DFT results

With r2SCAN+rVV10, we obtain for a neutral Ga atom on In's site in clean InP(001) with the (2×4) mixed-dimer reconstruction (A = 2.77 nm² per surface cell) a mean length of the Ga atom's bonds to the host (in the top atomic layer) of 2.57 Å, a mean length of the Ga atom's bonds to the host (in the second atomic layer (a fourfold site next to one cation)) of 2.52 Å, a mean length of the Ga atom's bonds to the host (in the second atomic layer (a fourfold site next to two cations)) of 2.56 Å, a mean length of the Ga atom's bonds to the host (in the second atomic layer (a threefold site next to one cation)) of 2.48 Å, a mean length of the Ga atom's bonds to the host (in the fourth atomic layer) of 2.38 Å and a mean length of the Ga atom's bonds to the host (in the sixth atomic layer) of 2.39 Å. With r2SCAN+rVV10, we obtain for the reaction Ga (adatom) + In (top layer) → Ga (top layer) + In (adatom) (incorporation of an adatom) on clean InN(10-10) surface (A = 1.61 nm² per surface cell) a mean length of the Ga atom's bonds to the host (as an adatom) of 2.86 Å and a mean length of the Ga atom's bonds to the host (in the top layer) of 1.89 Å. With r2SCAN+rVV10, we obtain for a neutral Ga atom on Al's site in clean AlN(10-10) surface (A = 1.23 nm² per surface cell) a mean length of the Ga atom's bonds to the host (in the top atomic layer) of 1.86 Å, a mean length of the Ga atom's bonds to the host (in the second atomic layer) of 1.94 Å, a mean length of the Ga atom's bonds to the host (in the third atomic layer) of 1.94 Å, a mean length of the Ga atom's bonds to the host (in the fourth atomic layer) of 1.94 Å and a mean length of the Ga atom's bonds to the host (in the sixth atomic layer) of 1.94 Å.